Simulation summary

Crystal  Space group  System  Theory  Remark  Ionization potential (IP) [eV]
SnTi2ZrSe8  -  Vac_Se (q = 0) defect (next to 1 Sn and 2 Ti) in a sheet, calculated in a cell of 24 atoms  HSEsol  doubtful  6.1
(100) tetragonal CaLiAs surface  P4/nmm  film thickness 10.5 Å  DFT (PBEsol)  doubtful: the cell, or its vacuum, may be too small for this result  2.9
(010) monoclinic ordered GeS0.4Se0.4Te0.2 surface  Cm  film thickness 7.8 Å  hybrid DFT (HSE06)  -  5.2
(010) orthorhombic MgBa3Ge2 surface  Ibam  film thickness 7.7 Å  hybrid DFT (HSE06)  -  1.9
(010) orthorhombic AgRbH2Br4 surface  I222  film thickness 8.1 Å  DFT (PBEsol)  -  6.0
(100) orthorhombic PdRbCsSe2 surface  Imm2  film thickness 3.8 Å  DFT (r2SCAN)  -  3.5
(11-20) trigonal Sn2SrTe3 surface  P-3m1  film thickness 4.5 Å  HISS  -  5.2
(11-20) rhombohedral LaOH surface  R-3m  film thickness 4.0 Å  TASK  -  4.6
(010) monoclinic Cu2MgSiSe3Te surface  Cm  film thickness 16.3 Å  optPBE-vdW  -  5.6
(100) orthorhombic ordered Hg0.2Zn0.8S0.2Te0.8 surface  Imm2  film thickness 4.3 Å  hybrid DFT (HSE06)  -  6.0
monoclinic VSCl  C2/m  two-dimensional (2D) nanosheet, 2 monolayers  optPBE-vdW  -  5.5
(100) monoclinic ZnNa2PH surface  P21/m  film thickness 12.0 Å  HSE12  -  2.6
(010) orthorhombic IrPTe surface  Pca21  film thickness 18.2 Å  DFT (PBEsol)  -  5.0
YMoO3  Pnma  (100) surface, 11.8 Å film  HSE12s  not the ground state  3.7
(010) monoclinic BaS2 surface  C2/c  film thickness 9.4 Å  HSE06@PBE  -  5.0
(010) orthorhombic Bi2S2Se surface  Immm  film thickness 13.8 Å  DFT (LDA)  -  5.5